Calculations on the gas-phase dissociative electron attachment e⁻ + MoO2Cl2(NMe3) → MoO2Cl(NMe3) + Cl⁻ with B2GP-PLYP-D3(BJ)//ωB97X-D3(BJ) (remark: not checked against measurements) yield a thermodynamic energy threshold E_thr at 0 K of 0.02 eV.
Calculations on an O atom (bonded to 1 Al at 1.83 Å and 3 Hf at 2.12 to 2.30 Å; 2.6 Å from the defect's centre; 0.6 Å into the amorphous HfO2 from the interface) at an O vacancy (charge -2; 0.5 Å into the amorphous Al2O3 from the interface) in a stack of a-HfO2 on a-Al2O3 with PBEsol ΔSCF on HSE06 geometries (remark: atoms' shifts narrowly missed their lab check; one small model of the interface) yield a ΔBE(O 1s) vs. the interior mean of defect-free amorphous HfO2 of 0.44 eV, an initial-state component of the O 1s binding-energy shift, referenced to the average peak position inside the pristine a-HfO2 of 0.33 eV and a final-state contribution to the O 1s core-level shift relative to the mean line inside defect-free amorphous HfO2 of 0.11 eV.
Calculations on a two-atom system of uncharged Ca and Cu in free space (lowest electronic state found, the interaction energy over the bare nuclei's repulsion) with scalar-relativistic r2SCAN (remark: not checked against measurements) yield a V(r)/[Z₁Z₂e²/(4πε₀r)] at a separation of 1.8 Å of 0.000205, a V(r)/[Z₁Z₂e²/(4πε₀r)] at a separation of 2 Å of -0.000142 and a V(r)/[Z₁Z₂e²/(4πε₀r)] at a separation of 2.2 Å of -0.000364.
Calculations on the band of the skeletal bend at C bonded to three C and Hf (mixed with the skeletal bend at CH bonded to two C and Hf; one mode per cell) at the reacting site after the step O-H* + Hf(MeCp)2Me(OMe) → O-Hf(MeCp)2(OMe)* + CH4 on hydroxylated α-Al2O3(0001), with 15.3 bridging OH per nm² (1.4 nm² cell) with GGA-PBEsol (remark: such values missed their lab check in r2SCAN+rVV10; the product may have lower forms) yield a harmonic wavenumber of 610 1/cm.
With r2SCAN on r2SCAN+rVV10 geometries, we obtain for an O atom (bonded to C) of intact adsorbed CO on bare Ru(0001) slab (coverage 0.99 per nm²) a Bader effective charge of oxygen in the ground state of -1.14 e, a final-state partial charge on O from Bader analysis, including the charge of the core hole of -0.72 e and a number of electrons gained by the adsorbate on core-hole formation from Bader analysis, which overestimates the charge transfer of 0.91.
Calculations on layered hexagonal GaN alloyed with Ca and Ta (33.3% and 16.7% of the cation sublattice, respectively), flat layers imposed (stress-free, one quasi-random Ga24Ca16Ta8N48 cell) with r2SCAN+rVV10 (remark: not checked against measurements) yield an energy relative to the wurtzite phase of 111.6 meV per formula unit.
With PBEsol on rescaled r2SCAN geometries, we obtain for a free-standing 0.94 nm diameter [111] nanowire of Mo [Im-3m] (12 atoms per repeat, 300 K, current along the wire) (remark: not checked against measurements; functionals differ widely on its moments; the k-mesh may miscount a channel) a ballistic conductance Gb of 10.6 G₀, a ballistic electrical conductance divided by cross-section area of 1.21 ×10¹⁵ S/m², a conductance per unit cross section relative to bulk in the ballistic limit of 0.937 and a conductivity relative to bulk at the same constant relaxation time of 0.547.
Calculations on an O atom (bonded to 3 In; 2.06 Å from the defect) at interstitial H (charge +1; as a hydroxyl; nearest metals Zn at 2.5 Å, In at 2.6 Å, In at 2.7 Å, In at 2.9 Å and In at 3.2 Å) in non-crystalline In–Ga–Zn oxide with [In]:[Ga]:[Zn] = 2:1:1 with r²SCAN (remark: such values missed their lab check; a learned potential made the glass) yield a C_Q (e²qQ/h) of ¹⁷O of 3.76 MHz and an asymmetry parameter η of the electric field gradient tensor of 0.53.